First-principles data

r2SCAN molecular dynamics run on (111)-oriented aluminum with 10.9 × 10¹⁴ hydrogen atoms/cm² added to its bare surface, recoil ejection of AlH from the surface, outward normal recoil of the whole AlH group, 3 Al-Al and 3 Al-H bonds to the surface, Al 1.58 Å below the highest atom, 0.83 nm² cell at 0 K (remark: not checked against measurements) finished: estimated outward kinetic energy of the ejected AlH₄ after a recoil of 6.872 eV = 3.09 eV